DFT results

Within PBEsol, tetragonal SnZn3Se4 (No. 139) is found to have a formation enthalpy of -0.39 eV/atom.
rhombohedral NaHgF3 (No. 161) was studied in HSE06, where its formation enthalpy equals -2.04 eV/atom.
Within r2SCAN, hexagonal Pt2Zn4InSi (No. 187) is found to have a formation enthalpy of -0.29 eV/atom.
Within rev-vdW-DF2, monoclinic TaNbPdS6 (No. 8) (remark: doubtful: it includes the strain energy of another functional's geometry) is found to have a formation enthalpy of -1.05 eV/atom.